DFT results

1. unsupported 8-cation-layer (110) slab cleaved from ferroelectric o-ZrO2 (Pca21), polar axis along c, 1 HF adsorbed on each surface per 37 Å² cell: r2SCAN on r2SCAN+rVV10 geometries (remark: not checked against measurements; sensitive to the arrangement of H) absolute value of the vacuum-level discontinuity across the film 0.00 eV
2. vacuum-separated HfO2 (101) slab containing 5 cation planes and constructed from the tetragonal structure (space group P42/nmc), indexed in a 3.6 × 3.6 × 5.2 Å basis, double-sided H2O adsorption, 2 per side per 45 Å² cell: r2SCAN+rVV10 (remark: not checked against measurements; it may have no barrier to the lower form; sensitive to the arrangement of H; only metastable) absolute value of the vacuum-level discontinuity across the film 0.01 eV, IE shift vs. bare film (from bulk E_v, avg. of both faces) -0.30 eV
3. vacuum-separated Hf0.5Zr0.5O2 (001) slab containing 2 cation layers and constructed from the monoclinic structure (space group P21/c), alternating Hf and Zr planes, 2 H2O adsorbed per 27 Å² cell on each surface: LDA on r2SCAN+rVV10 geometries (remark: not checked against measurements; sensitive to the arrangement of H) absolute value of the vacuum-level discontinuity across the film 0.21 eV
4. isolated TiO2(112) slab of 6 cation layers cleaved from bulk anatase (I41/amd), 29 Å² surface cell, 1 O swapped for NH on each of the top and bottom faces: r2SCAN+rVV10 (remark: not checked against measurements; sensitive to the arrangement of H) absolute value of the vacuum-level discontinuity across the film 0.01 eV, IE shift vs. bare film (from bulk E_v, avg. of both faces) -0.98 eV